DFT results

r2SCAN+rVV10 gives AgMnVO4 in Pnma, orthorhombic a calculated Eg of 1.61 eV.

HSE06 gives RhSbSe in P213, cubic a calculated Eg of 1.22 eV.